Task: estimate the DFT-LDA result for carbon diselenide (space group Pa-3) (at a pressure of 4 GPa) (remark: doubtful: it includes the strain energy of another functional's geometry).
Answer: enthalpy relative to the P42/mnm phase -14.75 meV atom⁻¹